triclinic RuBr₂F₆ [P-1] / r2SCAN+rVV10 / Vzz at the Ru nucleus -2.00 ×10²¹ V/m² / quadrupole asymmetry parameter for ruthenium 0.35 / Ru quadrupolar coupling magnitude 22.2 MHz / maximum ruthenium nuclear quadrupole resonance (NQR) frequency 6.50 MHz